compound; space group; method; result
double perovskite CuLa2O6Ru; -; r2SCAN; "transport spin polarization for the optimal current direction 0.0 %; maximum altermagnetic spin splitting 0.00 eV; average AM spin splitting 0.000 eV; energy by which the lowest altermagnetic ordering is favored over its best non-AM competitor -30.2 meV per magnetic atom"
hexagonal Nb3S6V; P6322; r2SCAN; "transport spin polarization for the optimal current direction 0.0 %; maximum altermagnetic spin splitting 0.03 eV; energy by which the lowest altermagnetic ordering is favored over its best non-AM competitor 1.4 meV per magnetic atom"
tetragonal CrF6NaPd; P42nm; r2SCAN+U; "transport spin polarization for the optimal current direction 0.0 %; maximum altermagnetic spin splitting 0.00 eV; average AM spin splitting 0.000 eV; energy by which the lowest altermagnetic ordering is favored over its best non-AM competitor -2.3 meV per magnetic atom"
orthorhombic CuLiMnS2; Pccm; r2SCAN; "transport spin polarization for the optimal current direction 0.0 %; maximum altermagnetic spin splitting 0.00 eV; average AM spin splitting 0.000 eV"